Relaxed structures from a DFT study of a free-standing 2.92 nm thick (110) film of PtAl2 (Fm-3m); 14 atomic layers

They can include metastable forms, forms that only their symmetry keeps from distorting, and reference structures, such as a clean host or a free molecule. Many lattices were held, and may come from another functional.

A film (28 Al and 14 Pt atoms), relaxed in PBEsol:
42
Lattice="4.172 0 0 0 5.9 0 0 0 42.1" pbc="T T F"
Pt 0 0 7.576
Al 2.086 1.391 7.593
Al 2.086 4.509 7.593
Pt 2.086 2.95 9.547
Al 0 1.471 9.601
Al 0 4.429 9.601
Pt 0 0 11.664
Al 2.086 1.476 11.654
Al 2.086 4.424 11.654
Al 0 1.479 13.742
Pt 2.086 2.95 13.743
Al 0 4.421 13.742
Pt 0 0 15.83
Al 2.086 1.474 15.828
Al 2.086 4.426 15.828
Al 0 1.474 17.917
Pt 2.086 2.95 17.914
Al 0 4.426 17.917
Pt 0 0 20.001
Al 2.086 1.476 20.007
Al 2.086 4.424 20.007
Al 0 1.474 22.093
Pt 2.086 2.95 22.099
Al 0 4.426 22.093
Pt 0 0 24.186
Al 2.086 1.476 24.183
Al 2.086 4.424 24.183
Al 0 1.476 26.272
Pt 2.086 2.95 26.27
Al 0 4.425 26.272
Pt 0 0 28.357
Al 2.086 1.471 28.358
Al 2.086 4.429 28.358
Al 0 1.474 30.446
Pt 2.086 2.95 30.436
Al 0 4.426 30.446
Al 2.086 1.479 32.499
Al 2.086 4.421 32.499
Pt 0 0 32.553
Al 0 1.559 34.507
Pt 2.086 2.95 34.524
Al 0 4.341 34.507

A film (28 Al and 14 Pt atoms), relaxed in r2SCAN:
42
Lattice="4.172 0 0 0 5.9 0 0 0 42.1" pbc="T T F"
Pt 0 0 7.573
Al 2.086 1.388 7.595
Al 2.086 4.512 7.595
Pt 2.086 2.95 9.538
Al 0 1.468 9.597
Al 0 4.432 9.597
Pt 0 0 11.667
Al 2.086 1.483 11.655
Al 2.086 4.417 11.655
Al 0 1.48 13.746
Pt 2.086 2.95 13.744
Al 0 4.42 13.746
Pt 0 0 15.831
Al 2.086 1.477 15.828
Al 2.086 4.423 15.828
Al 0 1.474 17.917
Pt 2.086 2.95 17.921
Al 0 4.426 17.917
Pt 0 0 20.004
Al 2.086 1.478 20.008
Al 2.086 4.422 20.008
Al 0 1.472 22.092
Pt 2.086 2.95 22.096
Al 0 4.428 22.092
Pt 0 0 24.179
Al 2.086 1.476 24.183
Al 2.086 4.424 24.183
Al 0 1.473 26.272
Pt 2.086 2.95 26.269
Al 0 4.427 26.272
Pt 0 0 28.356
Al 2.086 1.47 28.354
Al 2.086 4.43 28.354
Al 0 1.467 30.445
Pt 2.086 2.95 30.433
Al 0 4.433 30.445
Al 2.086 1.482 32.503
Al 2.086 4.418 32.503
Pt 0 0 32.562
Al 0 1.562 34.505
Pt 2.086 2.95 34.527
Al 0 4.338 34.505
